First-principles data

According to LDA, SrSn4 [I4/mmm] has a DOS near EF (about ±0.2 eV) of 0.488 states/eV per atom. According to r2SCAN, ordered W2Al0.25Ga0.75 [Immm] has a formation energy from the elements of 0.12 eV atom⁻¹. At the LDA level, TiFeCuIn [F-43m] (remark: not the ground state) shows a net magnetization of 0.23 Bohr magnetons per atom. According to BEEF-vdW, HgAu2ZnGa [P3m1] has a formation energy from the elements of -0.02 eV atom⁻¹. At the r2SCAN level, W4Rh [R-3m] (on the lattice of Nb4Rh) (remark: doubtful) shows a c-axis Drude plasma frequency of 5.228 eV. At the OFR2 level, WInAl2 [I4/mmm] shows a DOS near EF (about ±0.2 eV) of 0.752 states/eV per atom and a mean Fermi velocity ⟨vF⟩ of 2.593 10⁵ m/s. According to SevenNet-0 (machine-learned potential), Ba2N2H [C2/c] ((001) in-plane biaxial strain of -1%) (remark: without LO-TO splitting) has a highest Γ-point phonon frequency of 1327 cm^-1. According to r2SCAN, Hf4RhIn [P4/mmm] has a unit-cell edge length a of 3.250 Å, a c-axis lattice parameter of 11.57 Å, a mass density of 12.65 g/cc, a ⟨dNN⟩ of 2.956 Å, a shortest Hf–neighbor distance in the first coordination shell of 2.826 Å and a first-shell Hf bond distance (max.) of 3.287 Å.